Computed values

LiBiO₃ (space group R3̄), neutral vacancy on the Bi sublattice (VBi), 40-atom cell by r2SCAN+rVV10 → net μ_spin per cell 5 μ_B, maximum spin magnetic moment on a single atom 0.751 μ_B
FeCo₂Ni₂, (100) film, about 11 Å thick (on the ordered crystal's own axes), with Mn for the outermost Co by r2SCAN → density of electronic states g(E) within roughly 0.2 eV on either side of the Fermi level 0.723 states/eV per atom, spin polarization around the Fermi energy -57.26 %, maximum spin magnetic moment on a single atom 3.816 μ_B
WP (space group P-6m2), neutral C interstitial, 36-atom cell, W-rich by PBE → E_form 3.75 eV
Co₃IrSi₄ (space group R3), Ga on the Si site (GaSi) (next to 6 Co, 1 Ir and 6 Si), 1 in 16 by PBE (remark: doubtful) → net μ_spin per cell 0.290 μ_B, maximum spin magnetic moment on a single atom 0.040 μ_B
Fe3Sn (space group Fm-3m), (110) surface, 4.2 Å film by RPBE → density of electronic states g(E) within roughly 0.2 eV on either side of the Fermi level 0.909 states/eV per atom, spin polarization around the Fermi energy -29.40 %, maximum spin magnetic moment on a single atom 2.422 μ_B
Pt₃SSe₅ (space group R3) by PBE → density of electronic states g(E) within roughly 0.4 eV on either side of the Fermi level 0.183 states/eV per atom
In2BAlN4 (space group I-4), (100) surface, 4.6 Å film by revPBE+D3(BJ) → workfunction 3.98 eV
monoclinic HfO₂ (space group P2₁/c), (001) facet, 13.1 Å film by r2SCAN → electron affinity (EA) 3.09 eV; vs experimental value: HfO2 (phase not stated): electron affinity = 2.7 eV
ordered W₀.₅Mo₀.₅SeTe (space group Pmn2₁), sheet, 1 layer by r2SCAN+rVV10 → computed lowest direct bandgap 0.444 eV
rhombohedral graphite (C) (space group R3̄m), neutral interstitial C (Cᵢ), 32-atom cell, from the pure elements by rev-vdW-DF2 → E_form 6.56 eV
ordered In₀.₅Ga₀.₅As (space group P3m1), neutral antisite As on the In sublattice (AsIn), 36-atom cell by PBE+D3 → maximum spin magnetic moment on a single atom 0.000 μ_B
HfNb₂C₃ (space group C2/m), (100) facet, 4.8 Å film by PBE → surface formation energy 3.33 J/m2